Simulation summary

[CCSD(T)//ωB97X-D3(BJ)] gaseous Nb(O)Me, name: methyloxoniobium (remark: not checked against measurements): vertical ionization energy = 7.33 eV, AIE = 7.31 eV, vertical electron affinity = 1.04 eV
[CCSD(T)//ωB97X-D3(BJ)] gaseous SbCl3(PH3), name: trichloro(phosphine)antimony (remark: not checked against measurements): vertical ionization energy = 9.86 eV, vertical electron affinity = 0.32 eV, adiabatic electron affinity (AEA) with the anion as a loose complex of fragments = 1.80 eV, VDE (anion optimizes to a loose complex of fragments) = 3.65 eV
[B2GP-PLYP-D3(BJ)//ωB97X-D3(BJ)] gaseous MoCl2(OMe), name: dichloro(methoxo)molybdenum (remark: not checked against measurements): vertical ionization energy = 8.53 eV, AIE = 7.83 eV, vertical electron affinity = 1.06 eV, EA (adiabatic) = 1.60 eV, vertical detachment energy of the anion = 2.57 eV
[PBE0-D3(BJ)//ωB97X-D3(BJ)] gaseous ReBr2, name: rhenium dibromide (remark: not checked against measurements): vertical ionization energy = 8.97 eV, AIE = 8.62 eV, vertical electron affinity = 2.09 eV, EA (adiabatic) = 2.09 eV, vertical detachment energy of the anion = 2.12 eV
[ωB97M-V//ωB97X-D3(BJ)] gaseous GaF(NH2), name: amidofluorogallium (remark: not checked against measurements): vertical ionization energy = 9.13 eV, AIE = 7.84 eV, vertical electron affinity = 1.65 eV, EA (adiabatic) = 2.12 eV, vertical detachment energy of the anion = 2.49 eV
[ωB97M-V//ωB97X-D3(BJ)] gaseous AuCl2, name: gold dichloride (remark: not checked against measurements): vertical ionization energy = 10.84 eV, vertical electron affinity = 4.42 eV, EA (adiabatic) = 4.55 eV, vertical detachment energy of the anion = 4.73 eV
[r²SCAN-D4//ωB97X-D3(BJ)] gaseous LuI2, name: lutetium diiodide (remark: not checked against measurements): vertical ionization energy = 6.87 eV, AIE = 6.74 eV, EA (adiabatic) = 1.66 eV
[CCSD(T)//ωB97X-D3(BJ)] gaseous OsH4, name: osmium tetrahydride (remark: not checked against measurements): vertical ionization energy = 9.20 eV, AIE = 8.45 eV, vertical electron affinity = 0.58 eV, EA (adiabatic) = 1.13 eV, vertical detachment energy of the anion = 1.60 eV
[ωB97M-V//ωB97X-D3(BJ)] gaseous Si(tBu)Cl3, name: (tert-butyl)trichlorosilane (remark: not checked against measurements): vertical ionization energy = 10.40 eV, AIE = 9.45 eV, vertical detachment energy of the anion = 2.22 eV
[B2GP-PLYP-D3(BJ)//ωB97X-D3(BJ)] gaseous SiMe3Cl, name: chlorotrimethylsilane (remark: not checked against measurements): vertical ionization energy = 10.52 eV, AIE = 9.74 eV
[CCSD(T)//ωB97X-D3(BJ)] gaseous SiMe(OEt)2, name: diethoxo(methyl)silicon (remark: not checked against measurements): vertical ionization energy = 7.25 eV, AIE = 5.75 eV, vertical electron affinity = 0.49 eV, EA (adiabatic) = 1.21 eV, vertical detachment energy of the anion = 1.98 eV
[r²SCAN-D4//ωB97X-D3(BJ)] gaseous InHCl2, name: dichlorohydridoindium (remark: not checked against measurements): vertical ionization energy = 10.73 eV, AIE = 10.30 eV, vertical electron affinity = 0.55 eV, EA (adiabatic) = 1.82 eV, vertical detachment energy of the anion = 2.78 eV